DFT results

With LDA, we obtain for tetragonal FePdRh in P4/nmm, #129 a total magnetic moment per atom of 0.94 μ_B/atom.